Simulation summary

formula, space group, theory, d(log moment)/d(log volume), bulk modulus under hydrostatic loading [GPa]
ZrMn6Ge6, "P6/mmm, No. 191", r2SCAN meta-GGA, 1.08, 143
Ba6PdAu, "P-31c, No. 163", r2SCAN meta-GGA, -0.16, 13.1